First-principles data

According to r²SCAN, FeNi₅V₄ in #123 has an elastic stiffness constant C11 of 401 GPa, an elastic stiffness constant C12 of 87.0 GPa, an elastic stiffness constant C13 of 154 GPa, an elastic stiffness constant C33 of 361 GPa, an elastic stiffness constant C44 of 136 GPa and an elastic stiffness constant C66 of 26.4 GPa.
At the r²SCAN+U level, namansilite (MnNaO₆Si₂) shows an elastic stiffness constant C44 of 69.6 GPa, an elastic stiffness constant C55 of 46.0 GPa, an elastic stiffness constant C66 of 71.5 GPa, an elastic stiffness constant C15 of 2.4 GPa, an elastic stiffness constant C25 of 14.3 GPa and an elastic stiffness constant C35 of 3.2 GPa.